First-principles data

compound  case  functional  remark  result
clean TiN(100)  MoF6 adsorbed on a full inhibitor layer of butylphosphonic acid (bound by BuPO3H2 → PC4H10O3* + ½ H2; 5.6 per nm²), 1.78 nm² surface unit cell, gas-phase pressure of 10 Pa  transition-state theory on optB88-vdW//r²SCAN+rVV10  not checked against measurements; the adsorbed precursor is ionized, so this holds only at about one per cell; with estimated vibrations  log10 of the equilibrium site occupancy (fraction of sites) by the intact molecule at 400 °C, neglecting reactions -3.6
W(110) (clean surface)  tricarbonyl(trimethylenemethane)ruthenium adsorbed on a full inhibitor layer of trimethoxy(propyl)silane (bound by Si(nPr)(OMe)3 → SiC5H13O2* + CH2O* + ½ H2; 2.0 per nm²), 1.48 nm² surface unit cell, gas-phase pressure of 10 Pa  transition-state theory on rev-vdW-DF2//r²SCAN+rVV10  not checked against measurements; with estimated vibrations  log10 of the equilibrium site occupancy (fraction of sites) by the intact molecule at 250 °C, neglecting reactions -8.9
bare Cu(111)  tricarbonyl(trimethylenemethane)ruthenium adsorbed on a full inhibitor layer of hexafluoroacetylacetone (enol) (bound by Hhfac → C5HO2F6* + ½ H2; 2.7 per nm²), 1.48 nm² cell, gas at 10 Pa  transition-state theory on rev-vdW-DF2//r²SCAN+rVV10  not checked against measurements; with estimated vibrations  log10 of the equilibrium site occupancy (fraction of sites) by the intact molecule at 250 °C, neglecting reactions -11.5
chlorinated m-HfO2(-111) (2.3 terminal Cl/nm², 6.9 bridging Cl/nm²)  HfCl4 adsorbed, 1.31 nm² surface unit cell, gas-phase pressure of 10 Pa  transition-state theory on HSE06-D3(BJ)//r²SCAN+rVV10  not checked against measurements; includes the strain of a crowded layer  log10 of the equilibrium site occupancy (fraction of sites) by the intact molecule at 250 °C, neglecting reactions -5.8
a-SiO2 with an OH site density of 4.1 sites/nm²  tetrakis(dimethylamido)hafnium adsorbed on a full inhibitor layer of tris(dimethylamino)(methyl)silane (bound by SiMe(NMe2)3 + H* → SiC5H15N2* + C2H7N; 1.4 per nm²), 1.45 nm² surface unit cell, gas-phase pressure of 10 Pa  transition-state theory on r²SCAN+rVV10  not checked against measurements; one patch of a glass that a learned potential made; the slab has a lower form; with estimated vibrations  log10 of the equilibrium site occupancy (fraction of sites) by the intact molecule at 250 °C, neglecting reactions -7.0
hydroxylated monoclinic ZrO2(-111), with 4.5 bridging OH per nm²  bis(ethylcyclopentadienyl)ruthenium adsorbed on a full inhibitor layer of butanethiol (bound by BuSH + OH* → C4H9S* + H2O; 3.0 per nm²), 1.33 nm² cell, gas at 10 Pa  transition-state theory on ωB97M-V//r²SCAN+rVV10  not checked against measurements; with estimated vibrations  log10 of the equilibrium site occupancy (fraction of sites) by the intact molecule at 250 °C, neglecting reactions -4.9
amorphous Al2O3 with 7.2 OH per nm²  dicarbonyl(methylcyclopentadienyl)(nitrosyl)molybdenum adsorbed on a full inhibitor layer of (dimethylamino)trimethylsilane (bound by SiMe3(NMe2) + H* → SiC3H9* + C2H7N; 2.7 per nm²), 1.11 nm² cell, gas at 10 Pa  transition-state theory on rev-vdW-DF2//r²SCAN+rVV10  not checked against measurements; one patch of a glass that a learned potential made; the slab has a lower form; with estimated vibrations  log10 of the equilibrium site occupancy (fraction of sites) by the intact molecule at 250 °C, neglecting reactions -8.6
amorphous Si3N4, surface groups: 4.3 NH2/nm² + 4.3 NH/nm²  trichloro(cyclopentadienyl)hafnium adsorbed on a full inhibitor layer of acetic acid (bound by AcOH + NH2* → C2H3O2* + NH3; 4.3 per nm²), less one molecule per cell,, 1.16 nm² surface unit cell, gas-phase pressure of 10 Pa  transition-state theory on optB88-vdW//r²SCAN+rVV10  not checked against measurements; one patch of a glass that a learned potential made; the slab has a lower form; with estimated vibrations  log10 of the equilibrium site occupancy (fraction of sites) by the intact molecule at 250 °C, neglecting reactions -1.1
Mo(110) (clean surface)  MoO2Br2 adsorbed on a full inhibitor layer of acetic acid (bound by AcOH → C2H3O* + O* + ½ H2; 3.9 per nm²), less one molecule per cell,, 1.54 nm² surface unit cell, gas-phase pressure of 10 Pa  transition-state theory on rev-vdW-DF2//r²SCAN+rVV10  not checked against measurements; with estimated vibrations  log10 of the equilibrium site occupancy (fraction of sites) by the intact molecule at 400 °C, neglecting reactions 0.0
a-MoO3 with 4.1 OH/nm² (Mo native oxide model)  HfCl4 adsorbed on a full inhibitor layer of (dimethylamino)trimethylsilane (bound by SiMe3(NMe2) + H* → SiC3H9* + C2H7N; 2.7 per nm²), 1.46 nm² surface unit cell, gas-phase pressure of 10 Pa  transition-state theory on optB88-vdW//r²SCAN+rVV10  not checked against measurements; one patch of a glass that a learned potential made; with estimated vibrations  log10 of the equilibrium site occupancy (fraction of sites) by the intact molecule at 250 °C, neglecting reactions -3.7
Ru(0001) (clean surface)  (cyclopentadienyl)tris(dimethylamido)hafnium adsorbed on a full inhibitor layer of C6H6 (bound by C6H6 → C6H6*; 2.5 per nm²), 1.57 nm² surface unit cell, gas-phase pressure of 10 Pa  transition-state theory on optB88-vdW//r²SCAN+rVV10  not checked against measurements; with estimated vibrations  log10 of the equilibrium site occupancy (fraction of sites) by the intact molecule at 250 °C, neglecting reactions -7.0
AlN(0001) slab in which three of every four top aluminum atoms carry NH2 and the fourth carries NH3  methoxo(methyl)bis(methylcyclopentadienyl)hafnium adsorbed, 1.00 nm² surface unit cell, gas-phase pressure of 10 Pa  transition-state theory on rev-vdW-DF2//r²SCAN+rVV10  not checked against measurements; the polar slab has an unscreened field  log10 of the equilibrium site occupancy (fraction of sites) by the intact molecule at 250 °C, neglecting reactions -8.0
Si(100)-(2×1):H with one H per dimer atom  SiH2I2 adsorbed, 1.18 nm² surface unit cell, gas-phase pressure of 10 Pa  transition-state theory on ωB97M-V//r²SCAN+rVV10  not checked against measurements  log10 of the equilibrium site occupancy (fraction of sites) by the intact molecule at 250 °C, neglecting reactions -9.0
amorphous TiO2 (4.1 OH per nm²) that has undergone O-H* + MoO2Cl2 → O-MoO2Cl* + HCl  H2 adsorbed, 1.46 nm² surface unit cell, gas-phase pressure of 10 Pa  transition-state theory on HSE06-D3(BJ)//r²SCAN+rVV10  not checked against measurements; one patch of a glass that a learned potential made; the precursor's own reaction is doubtful  log10 of the equilibrium site occupancy (fraction of sites) by the intact molecule at 250 °C, neglecting reactions -6.9